Computed values

Calculations on Li2BiNbO6 (space group R-3) with PET-OMAD-S (machine-learned potential) yield a bulk modulus B_0 of 119 GPa.
Calculations on HfSnO₄ (space group P4̄2₁m, #113) with r2SCAN meta-GGA yield a mean atomic volume of 12.3 A^3/atom.